SiI$_{3}$N(CH$_{3}$)$_{2}$* dissociation to N(CH$_{3}$)$_{2}$* and SiI$_{3}$* on the silicon-terminated hexagonal MoSi$_{2}$(10-11) surface was studied in harmonic transition-state theory on rev-vdW-DF2 (remark: this method missed its lab check on barriers; the surface itself rearranges; an adsorbate has partly split), where its base-10 logarithm of the per-site reverse rate constant in s⁻¹ at 300 °C and unit coverages equals -8.9.

the reaction MoHCp(CO)* → MoH(Cp)* + CO* on Mo(110) was studied in harmonic transition-state theory on r2SCAN+rVV10//rev-vdW-DF2 (remark: the same calculation in rev-vdW-DF2 missed its lab check on barriers; an adsorbate's ring lies on the surface, and has nearly left its metal; only an estimate, as no saddle converged), where its base-10 logarithm of the per-site reverse rate constant in s⁻¹ at 300 °C and unit coverages equals 9.5.